DFT results

SevenNet-0 (machine-learned potential) gives rhombohedral SiSn (space group R-3m) an atomic volume of 27.6 Å³/atom.
DFT-LDA predicts that tetragonal SnCSi6 (space group P-42m) (uniaxial strain ∥ [001]: +1.5%) has an atomic volume of 18.5 Å³/atom.
EAM (force field) predicts that cubic FePtNi6 (space group Fm-3m) (uniaxial strain ∥ [111]: -3%) has an atomic volume of 10.9 Å³/atom.
PET-OMAD-S (machine-learned potential) predicts that trigonal GaAlBi2 (space group P3m1) ((0001) biaxial strain, ε = +1%) has an atomic volume of 32.3 Å³/atom.